First-principles data

K$_{2}$Au$_{2}$SeS [Pmc2$_{1}$] | r2SCAN+SOC | formation energy -0.85 eV/atom